TiTa$_8$ (No. 139) was studied in r2SCAN, from the optical spectrum, where its Drude plasma frequency equals 6.83 eV.